Calculated properties

## Ca2AgAl7 in P4mm
r²SCAN results
shear modulus: 43.6 GPa
elastic modulus (E): 107 GPa
lateral contraction ratio ν: 0.23
density ρ: 3.04 g/cm³
K: 66.1 GPa
universal anisotropy factor AU: 0.24

## Y2Pt6CuB in R-3m
r²SCAN results
atomic volume: 17 A^3/atom

## Ni7Zr3As4 in #12
r²SCAN results
ωp: 2.07 eV
root-mean-square Fermi velocity: 2.05 ×10⁵ m/s
λ × ρ0: 26.4 ×10⁻¹⁶ Ω m²
lowest free-carrier plasma energy: 1.60 eV
maximum plasma frequency: 2.35 eV
ρλ product along the best axis: 21.9 ×10⁻¹⁶ Ω m²

## Cu2Na3KAs2 in #6
r²SCAN results
effective mass of holes in the b direction: 0.38 m_0
out-of-plane hole effective mass (⊥ ab): 1.6 m_0
hole mass along the a-axis: 3.9 m_0

## InPtZr in #190
r²SCAN results
avg. Bader vol. (Zr): 14.5 Å³
avg. Bader vol. (Pt): 25.1 Å³
avg. Bader vol. (In): 18.9 Å³

## V2InYO8 in #119
r²SCAN results
energy separation between the two highest valence bands: 0.15 eV

## NiSb2F8·6H2O in P21/c
r2SCAN+U+rVV10 results
electric field gradient Vzz at Ni: -1.80 ×10²¹ V/m²
EFG asymmetry parameter η at the Ni site: 0.75
magnitude of CQ(Ni): 7.04 MHz
highest Ni NQR frequency: 3.84 MHz
electric field gradient Vzz at Sb: -35.7 ×10²¹ V/m²
EFG asymmetry parameter η at the Sb site: 0.05

## LuLi3As2 in #164
r2SCAN shifted to the HSE06 gap results
no(589 nm): 4.11
c-axis refractive index at 589 nm: 4.34